| compound | system | functional | remark | result |
|---|---|---|---|---|
| amorphous InGaZnO<sub>4</sub> | O atom (bonded to 2 In and 1 Ga; 3.93 Å from the defect) at interstitial H (charge +1; as a hydroxyl; nearest metals Zn at 2.3 Å, Zn at 2.3 Å, Zn at 2.5 Å, In at 2.6 Å and Ga at 2.9 Å) | DFT-r2SCAN | such values missed their lab check; a learned potential made the glass | ¹⁷O quadrupolar coupling constant C_Q 3.62 MHz; electric-field-gradient (EFG) asymmetry η 0.67 |
| amorphous SiO2 with 4.1 OH per nm² | reaction O-H* + (O)2SiH(NMe2)* → (O)3SiH* + HNMe2 (later ligand exchange; following O-H* + SiH(NMe2)3 → O-SiH(NMe2)2* + HNMe2 and then O-H* + O-SiH(NMe2)2* → (O)2SiH(NMe2)* + HNMe2; the grafted Si is bonded to two O of the surface), 1.45 nm² cell | rev-vdW-DF2//r2SCAN+rVV10 | not checked against measurements; one patch of a glass that a learned potential made | reaction energy including product desorption, at the best site found 0.90 eV |